Simulation summary

At the HSE level, La$_4$N$_2$O$_3$ (C2/m, monoclinic) shows a volume per atom of 19.2 A^3/atom. At the DFT-LDA level, a neutral Pd vacancy ($\mathrm{V_{Pd}}$) (site 5 of 5) in ordered Zr$_{0.5}$Ti$_{0.5}$Pd$_7$ (P4/mmm, tetragonal) (32-atom cell, from the pure elements) (remark: doubtful: it includes the strain energy of another functional's geometry) shows a formation enthalpy of 2.24 eV. At the r2SCAN+D3(BJ)-ATM level, a (100) slab of SrGaAlSe4 (#125) (d_slab = 3.8 Å) shows a surface formation energy of 0.36 J/m². According to HSE, the (11$\bar{2}$0) CdAlSbSe surface (R3m, rhombohedral) (15.2 Å film) has a surface formation energy of 0.44 J/m². According to r²SCAN, V$_4$Ru$_8$GaSi$_3$ (Pmmm, orthorhombic) has an electronic density of states near the Fermi level (within about 0.4 eV) of 0.506 states/eV per atom, a spin polarization near E$_F$ of 52.19 %, a highest spin magnetic moment among all atomic sites of 1.002 μB and an enthalpy of mixing ΔH$_{mix}$ from the P42/mmc end members VRu$_2$Ga and VRu$_2$Si of -3.429 meV atom⁻¹. At the GGA-PBEsol level, the (010) surface of LaTaN2O (P21/m) (7.8 Å film) shows a VBM depth below vacuum of 4.28 eV. At the r2SCAN+rVV10+SOC level, a neutral Sr interstitial (Sr_i) in Sr6AuN (#12) (32-site supercell, all Δμ = 0 relative to the elemental phases) (remark: doubtful: it includes the strain energy of another functional's geometry) shows a formation enthalpy of 1.55 eV. At the r²SCAN level, a slab cut parallel to the (101) plane of Mg$_2$Y$_3$Sc (about 14 Å thick ({301} on the underlying tetragonal axes)) shows a vacuum work function of 3.29 eV. At the HSE level, the (001) VMo$_2$ surface (C2/m, monoclinic) (4.4 Å film) shows a vacuum work function of 4.56 eV. According to HSE, the (100) Ti$_2$Bi surface (I4/mmm, tetragonal) (6.1 Å film) has a theoretical band gap of 0.00 eV. According to r2SCAN+D3(BJ)-ATM, the (100) YZn$_2$Ga$_2$ surface (I4/mmm, tetragonal) (12.1 Å film) has a vacuum work function of 4.15 eV. According to GGA-PBEsol, MnFeAl (P4/nmm, tetragonal) has a bulk modulus K of 174 GPa. At the GGA-PBEsol level, the (001) surface of Te (Pm-3m) (6.5 Å film) (remark: doubtful) shows an electronic density of states near the Fermi level (within about 0.2 eV) of 0.717 states/eV per atom. According to GGA-PBEsol, the (10-10) surface of Sc2FeCo3 (P63/mmc) (4.2 Å film) has a mean nearest-neighbor separation of 2.427 Å, a z$_{max}$ − z$_{min}$ of the slab's atomic positions of 2.940 Å and a smallest interatomic separation of 2.227 Å. According to SevenNet-0+D3(BJ) (machine-learned potential), a free-standing 2D crystal of CaS$_2$C$_2$O$_6$F$_6$ (R$\bar{3}$, rhombohedral) (1 layer) has a cleaving energy of 0.14 J/m². At the DFT-LDA level, stibnite Sb2S3 (Pnma) shows a theoretical largest gap near E$_F$ of 1.182 eV and a theoretical energy gap between occupied and unoccupied states of 1.182 eV. In the lab, Sb2S3 (Pnma) shows a band gap of 1.7 eV (0 K). According to HSE12s+SOC, the (010) In$_2$AlSb$_3$ surface (Cm, monoclinic) (8.6 Å film) has a vacuum work function of 4.38 eV. According to vdW-DF, the (100) ScMnPt$_2$ surface (I4/mmm, tetragonal) (8.2 Å film) has an electronic density of states near the Fermi level (within about 0.2 eV) of 0.680 states/eV per atom, a spin polarization near E$_F$ of -13.01 % and a highest spin magnetic moment among all atomic sites of 4.375 μB. According to HSEsol+SOC, the (100) InAl$_4$P$_4$As surface (Imm2, orthorhombic) (7.9 Å film) (remark: doubtful: it includes the strain energy of another functional's geometry) has a surface formation energy of 0.92 J/m². According to GGA-PBEsol, a Rh-for-Zn substitution ($\mathrm{Rh_{Zn}}$) in zincblende ZnTe (1 in 16) has a substitution energy E$_{sub}$ of 2.13 eV. At the MACE-MPA-0 (machine-learned potential) level, the (001) Pu$_2$Pt surface (Pnma, orthorhombic) (13.8 Å film) shows a surface formation energy of 0.96 J/m². According to GGA-PBEsol, Co2WSi2 (I4/mmm) (remark: without LO-TO splitting) has a highest phonon wavenumber at q = 0 (without LO–TO splitting) of 585 1/cm. According to HSE, Pd2AuAgSn4 (P-3m1) has an electronic density of states near the Fermi level (within about 0.4 eV) of 0.337 states/eV per atom. At the r²SCAN level, the (110) surface of CuZnAs (F-43m) (4.1 Å film) shows a mean nearest-neighbor separation of 2.416 Å, a z$_{max}$ − z$_{min}$ of the slab's atomic positions of 2.733 Å and a smallest interatomic separation of 2.369 Å. According to HSE12s, a neutral Pd-on-Mg antisite defect ($\mathrm{Pd_{Mg}}$) in ordered Mg$_{0.25}$Zn$_{0.75}$Pd (P4/mmm, tetragonal) (32-atom cell) has an electronic density of states near the Fermi level (within about 0.4 eV) of 0.192 states/eV per atom. According to r²SCAN, Sc$_4$Al$_2$As$_5$Se (P1, triclinic) has a formation energy from the elements of -1.16 eV atom⁻¹. According to r²SCAN, a Bi-for-Sn substitution ($\mathrm{Bi_{Sn}}$) in a sheet of HfMoSn$_2$Se$_8$ (1 in 6) (remark: doubtful: a reported test of magnetic order or of stability may not show what is said of it) has a substitution energy E$_{sub}$ of 0.00 eV. According to GGA-PBEsol, a Mn-for-Rh substitution ($\mathrm{Mn_{Rh}}$) in RhIrAl$_4$ (P4/mmm, tetragonal) (1 in 4) has a substitution energy E$_{sub}$ of 1.38 eV. At the PET-OMAD-S (machine-learned potential) level, the (110) TiHfCN surface (P4/mmm, tetragonal) (4.4 Å film) shows a surface formation energy of 1.67 J/m². According to PET-OMat-S (machine-learned potential), an Ag-for-Au substitution ($\mathrm{Ag_{Au}}$) in LaAuZn$_2$Ge (I4mm, tetragonal) (1 in 5) has a substitution energy E$_{sub}$ of 0.80 eV. At the PET-MAD-S 1.6 (machine-learned potential) level, a neutral Si vacancy ($\mathrm{V_{Si}}$) (site 2 of 6) in GeSi$_6$C$_6$Sn (Cm, monoclinic) (28-atom cell, from the pure elements) shows a formation enthalpy of 1.26 eV. According to WC, the (110) TiRuRhAl surface (F$\bar{4}$3m, cubic) (10.6 Å film) (remark: doubtful: it includes the strain energy of another functional's geometry) has a surface formation energy of 2.61 J/m².